Calculated properties

With N12, we obtain for the (10-10) face of Pd5Mo in P-62m (16.5 Å film) a density of states within about 0.2 eV of the Fermi level of 1.018 states/eV per atom.
With HSE06, we obtain for ZrTi3O in Pm-3m a density of states within about 0.4 eV of the Fermi level of 0.527 states/eV per atom.